DFT results

Task: estimate the r2SCAN+rVV10 result for Sb_4 adsorbed on TMS-functionalized α-cristobalite SiO₂(101) (2.4 O-TMS and 2.4 OH groups per nm²) (most stable configuration found, no reaction with the surface) (remark: this method missed its lab check; an atom lies within the surface; may include a change of the surface itself; includes the cost of raising sunken adatoms to the surface).
Answer: binding energy per atom against isolated adatoms (positive if bound) 2.13 eV

Q: What does HSE give for the Zn_Ga–Zn_Ga center in beta-gallium(III) oxide (lowest formation energy configuration for each q) (remark: the pair may not be bound; the supercell may bias an open shell's anisotropy; its two charges lie on unlike sites or axes; not checked against measurements)?
A: The transition level above the valence band top at a hydrostatic volume change of -1.5% (-1/-2) is 1.704 eV, the transition level above the valence band top at a hydrostatic volume change of +1.5% (-1/-2) is 1.718 eV, the transition level above the valence band top at -2% biaxial strain in the (001) plane (-1/-2) is 1.674 eV, the transition level above the valence band top at +2% biaxial strain in the (001) plane (-1/-2) is 1.670 eV, the transition level above the valence band top at -1% strain under uniaxial stress along [100] (-1/-2) is 1.680 eV and the transition level above the valence band top at +1% strain under uniaxial stress along [100] (-1/-2) is 1.741 eV.

Task: estimate the r2SCAN with HSE06 band edges result for vanadium (V, which isn't a vacancy) on Ti's site in tetragonal BaTiO3 (P4mm) (in the growth that favours it most, with chemical potentials relative to the elements of -0.26 eV for V and -2.13 eV for Ti) (remark: the perfect host is probably unstable at 0 K; not checked against measurements).
Answer: formation energy with Fermi level at valence band top (charge +1) -1.97 eV, formation energy with Fermi level at valence band top (charge 0) 0.33 eV, formation energy with Fermi level at valence band top (charge -1) 2.90 eV, formation energy with Fermi level at valence band top (charge -2) 5.74 eV and formation energy with Fermi level in mid gap -0.31 eV

Q: What does HSE give for the point defect Cr_Ge in tetragonal germania (charge +1, spin 1/2, about D2h symmetry, nucleus: Ge with 6 O at 1.87 to 1.96 Å, 3.46 Å from the atom with the most spin, mean of 4 alike) (remark: the sign means little, as η is near 1)?
A: The quadrupole coupling eQVzz/h of ⁷³Ge is -21.0 MHz and the field-gradient asymmetry η is 0.97.

Q: What does r²SCAN give for an O atom (bonded to 4 Zn; 3.96 Å from the defect) at an O vacancy (charge +2; the missing O was bonded to 1 Ga and 2 Zn; nearest metals Zn at 2.1 Å, Zn at 2.1 Å, Ga at 2.5 Å, Zn at 2.9 Å and Zn at 3.3 Å) in amorphous Ga-Zn oxide (Ga:Zn = 1:2) (remark: not checked against measurements; a learned potential made the glass; includes a lasting rearrangement of the glass; without the cell's charged background, about 0.2 eV higher per unit of positive charge; with the core hole its sign may differ)?
A: The initial-state O 1s binding-energy shift (relative to its element's mean in the defect-free film) is 0.23 eV and the initial-state O 1s binding-energy shift (relative to the same atom without the defect) is -0.12 eV.

Q: What does HSE06 on r2SCAN+rVV10 geometries give for wz-AlN with Zr and compensating vacancies on 6.25% and 2.08% of the cation lattice sites, respectively ((0001) film, -3% biaxial strain, Al₄₄Zr₃N₄₈ SQS cell, homogeneous polarization switching via the h-BN-like structure)?
A: The calculated band gap (at the transition state) is 3.68 eV.

Q: What does DD-PBE0 on HSE06 geometries give for the Be_Ga–Fe_Ga center in hexagonal gallium(III) nitride (charge 0, spin 3, about C1 symmetry, nucleus: Ga with 4 N at 1.94 to 1.96 Å, 3.22 Å from the atom with the most spin) (remark: a state with opposed spins is lower; not HSE06's ground state; the isotropic part lacks core polarization)?
A: The isotropic ⁶⁹Ga hyperfine coupling a is 6.45 MHz and the axial ⁶⁹Ga hyperfine coupling b (A∥ = a + 2b) is 0.87 MHz.

Task: estimate the transition-state theory on r2SCAN+rVV10 result for the reaction Si-O + NH3 → Si-NH2 + H-O of one molecule with one Si-O bond in amorphous ZrSiO₄ network (at one typical 1.64 Å bond of the attacked SiO4 unit, leaving O shared by 1 Si and 2 Zr, its other bonds at 113° and 132° to this one) (remark: not checked against measurements; a learned potential made the glass; other bonds change too; the search is unsure in glasses with a metal; includes the molecule's move from another atom, where it may react more easily; rough, as the saddle's unstable mode wasn't resolved; no tunnelling or back reaction).
Answer: log10 of the rate constant in s⁻¹ (once the molecule is beside the bond, 400 °C) -11.6 and log10 of the rate constant in s⁻¹ (once the molecule is beside the bond, 900 °C) -1.5

Task: estimate the r2SCAN+rVV10 result for a shorted capacitor of tetragonal (P42/nmc) ZrO2 (100) between O-ended IrO2(100) electrodes (8 cation planes thick, clamped to the polar phase's lattice, pseudocubic indices, fourfold axis in the plane along the polar phase's long axis, rutile IrO2 strained to fit the film, single domain, at the narrower of its two interfaces) (remark: not checked against measurements; the film reconstructed here).
Answer: areal density of contacts from the film's Zr to the electrode's Ir 15.0 per nm², shortest length of contacts from the film's Zr to the electrode's Ir 2.76 Å and mean length of contacts from the film's Zr to the electrode's Ir 3.39 Å

Q: What does ωB97M-V/SMD//B3LYP-D4 give for the aqueous oxidation of the Si-Si bond of SiF3-SiH3 (a cluster model of silicon) by HO2⁻ (3 further explicit waters, etchant at 1 mol/L, multistep oxidation) (remark: this method missed its lab check; in ωB97M-V/SMD it lies below a neighboring minimum, so is no barrier from that side)?
A: The Gibbs energy of the third transition state relative to the separated reactants (Si-O breaks, 25 °C) is -37.9 kJ/mol.

Q: What does RPBE ΔSCF on r2SCAN+rVV10 geometries give for a surface W atom (bonded to 10 W, and to Cl of the adsorbate; level with the adsorbate-free surface's top heavy atom; one of 9 alike) beside reacted WOCl4 (split into ClOW (on W) and 3 × Cl (on W)) on clean W(110) (surface coverage 0.88 nm⁻²) (remark: its lab check passed, but had no case like this; other products may be lower)?
A: The core-level W 4f7/2 binding energy (from the Fermi level, calibrated to one measured line) is 31.22 eV and the core-level W 4f7/2 binding-energy shift (relative to the substrate's own line) is -0.18 eV.

Q: What does HISS give for Sn_Ga near the a-HfO₂/a-InGaZnO₄ interface (distance from interface 1 into the amorphous InGaZnO₄: 1.2 Å) (remark: one site in one model; one charge is only metastable; includes a wider rearrangement of the stack; an unsure charge correction; the same calculation in HSE06 missed its lab check)?
A: The transition level above valence band of amorphous InGaZnO4 (+1/0) is 5.74 eV.

Q: What does r2SCAN+rVV10 give for the etch step Br2(g) → Br (on a further Ge) + Br (on the site's neighbour Ge and the site's own Ge), with the surface's Ge-Ge (the named bond) parted (the first reaction of Br2 near the Ge-Ge back bond of (*Ge)2(*GeBr)GeBr) on Ge(100)(2×1) with two Br atoms per dimer (one on each Ge) (A_cell = 1.28 nm²) (remark: its k-points omit Γ, so the gap may be too wide)?
A: The highest occupied level of the slab (before the step, relative to vacuum) is -6.04 eV and the lowest unoccupied level of the slab (before the step, relative to vacuum) is -4.78 eV.

Task: estimate the DD-RSH-CAM result for Se on O's site in Aurivillius-phase SrBi2Ta2O9 (Cmc21) (on the 8b site with 1 Ta neighbours at a mean 1.89 Å) (remark: a further charge may be stable).
Answer: highest stable charge 6 e and lowest stable charge 0.00 e

Q: What does rev-vdW-DF2//r2SCAN+rVV10 give for the reaction CuH* → Cu vacancy + CuH(g) at a top Cu atom (originally bonded to 3 Cl) on (110)-oriented CuCl surface (1.60 nm² slab cell) (remark: not checked against measurements; the whole slab distorted, so it may not be the real surface)?
A: The desorption energy of the etch product is 3.02 eV.

Task: estimate the r²SCAN result for an In atom (bonded to 6 O; 2.70 Å from the defect) at interstitial H (charge -1; as a hydroxyl; nearest metals Zn at 2.5 Å, Zn at 2.5 Å, In at 2.7 Å, In at 2.9 Å and Zn at 3.0 Å) in amorphous In-Zn oxide (In:Zn = 1:2) (remark: such values missed their lab check, which had only other elements; a learned potential made the glass; it may ionize in a larger cell; metals trap two of the electrons, and in HSE06 such forms are almost never as stable as charge +1; includes a lasting rearrangement of the glass).
Answer: quadrupole coupling C_Q of ¹¹⁵In 286 MHz and field-gradient asymmetry η 0.75

Task: estimate the HSE06 on r2SCAN geometries result for an O atom (bonded to 1 In, 1 Ga and 2 Zn; 2.51 Å from the defect) at an O vacancy holding one H (charge -1; as H on metal; the missing O was bonded to 1 In, 1 Ga and 1 Zn; nearest metals Zn at 1.5 Å, In at 2.1 Å, Ga at 2.5 Å, Zn at 3.3 Å and Zn at 3.4 Å) in amorphous In-Ga-Zn-O (In:Ga:Zn = 5:1:3) (remark: such values missed their lab check; a learned potential made the glass; it may ionize in a larger cell; metals trap two of the electrons, and in HSE06 such forms are almost never as stable as charge +1; the sign means little, as η is near 1).
Answer: quadrupole coupling C_Q of ¹⁷O -1.69 MHz

Task: estimate the r²SCAN result for a Zn atom (neighbours O at 1.93 and 1.95 Å; nearest metal Zn at 2.69 Å; 3.19 Å from the defect) with the most spin in its sphere at an O vacancy holding one H (charge 0; as H on metal; the missing O was bonded to 1 In and 2 Zn; nearest metals Zn at 1.8 Å, Zn at 1.9 Å, In at 2.7 Å, Zn at 3.2 Å and Zn at 3.7 Å) in amorphous In-Zn oxide (In:Zn = 1:1) (remark: not checked against measurements; a learned potential made the glass; the isotropic part lacks core polarization; this form is never the stable one in HSE06).
Answer: isotropic ⁶⁷Zn hyperfine coupling 640 MHz, principal ⁶⁷Zn hyperfine value (smallest in size) 629 MHz, principal ⁶⁷Zn hyperfine value (middle in size) 629 MHz and principal ⁶⁷Zn hyperfine value (largest in size) 661 MHz

Task: estimate the optB88-vdW//rev-vdW-DF2 result for Ni(iPr-amd)2 adsorbed on Al-terminated Ni2Al3(10-11) (iPr-amd: N,N'-diisopropylacetamidinate) (remark: the same calculation in rev-vdW-DF2 missed its lab check; some starts fell apart, so it may be short-lived).
Answer: adsorption energy (negative if bound) -5.40 eV and formation energy (against Ni(s), CH4(g), NH3(g) and H2(g)) 9.28 eV

Q: What does LDA on PBEsol geometries give for Co₃₅Al₆₅ with an amorphous structure (liquid-quenched, initial magnetic moments all aligned) (remark: a learned potential made the glass)?
A: The mean size of an atom's magnetic moment is 0.00 μB and the largest size of an atom's magnetic moment is 0.01 μB.

Task: estimate the B3LYP-D4/C-PCM result for the first transition state in the aqueous cleavage of the Si-O bond of SiF3-OSn(OH)3 (a cluster model of a silicate of Sn) by HF with H3O⁺ (3 further explicit waters, etchant at 1 mol/L, its parts already together, associative path; at this point: Si-F forms and H transfer).
Answer: Si-O distance (bond to the leaving group) 1.582 Å, magnitude of the imaginary frequency 287 cm-1, Si-F distance (forming bond) 2.267 Å and angle between the forming bond and the bond to the leaving group 85 degrees

Task: estimate the detailed balance with unit sticking on rev-vdW-DF2 result for Mo(PF3)6 adsorbed on Mo/N-terminated β-Mo2N(001) (remark: this method missed its lab check on binding energies).
Answer: log10 of the desorption rate constant in s⁻¹ (200 °C) 12.0, log10 of the desorption rate constant in s⁻¹ (300 °C) 12.8 and log10 of the desorption rate constant in s⁻¹ (400 °C) 13.4

Q: What does r2SCAN+rVV10 give for a Cl atom (bonded to Ta) of intact adsorbed TaCl5 on bare MgO(100) (coverage 0.71 per nm²) (remark: a bond of the surface opens)?
A: The bond length Cl-Ta is 2.34 Å and the height above the adsorbate-free surface's top heavy atom is 5.0 Å.

Task: estimate the r2SCAN on r2SCAN+rVV10 geometries result for a Cl atom (bonded to 3 La of the surface) of reacted SiMe3Cl (split into C3H9Si (on O) and Cl (on La)) on bare hexagonal La2O3(0001) (coverage 0.83 per nm²) (remark: other products may be lower; a little less sure, as it converged slowly).
Answer: Bader charge of Cl (with the core hole, counting its charge) 0.01 e and adsorbate's gain of Bader electrons with the core hole (which overstates the charge transfer) 0.19